ZrSiCSn (space group P3m1) / HISS / theoretical band gap 0.00 eV
NbTaTi (space group P3m1) / DFT (PBEsol) / ΔHf 0.02 eV atom⁻¹
Bi2In5YO14 (space group C2/m) / DFT (r2SCAN) / highest Γ-point phonon frequency of the simulation cell 737.6 cm⁻¹
Mg2CdBN3 (space group P63/mmc), on the lattice of Mg2ZnBN3 / hybrid DFT (HSE06) / theoretical smallest valence-to-conduction band gap at the same k-point 0.498 eV
TaV2Mo5 (space group I4/mmm) / PET-OMAD-S (machine-learned potential) / K0 228 GPa
BAlIn2N3P (space group Amm2) / DFT (PBEsol) / ΔHf -0.30 eV atom⁻¹
Pb3Mg2S5 (space group R-3m), under uniaxial strain of +1% in the [1-100] direction / DFT (r2SCAN) / lowest zone-center optical phonon frequency (negative if imaginary) 36.31 cm⁻¹
TiSiO4 (space group I-4) / rigid-ion Morse (force field) / K0 109 GPa
VTa2MoC3 (space group R3m) / SevenNet-0 (machine-learned potential) / lowest zone-center optical phonon frequency (negative if imaginary) 78.06 cm⁻¹
PbAuAs (space group P3m1) / DFT (r2SCAN) / cell volume per atom 24.5 A^3/atom
AlIn2P2As (space group P-3m1) / PET-MAD-S 1.6 (machine-learned potential) / K0 82 GPa
Al2In4As3P3 (space group P3m1) / DFT (PBEsol) (remark: without LO-TO splitting) / ω_max(Γ) 430 cm⁻¹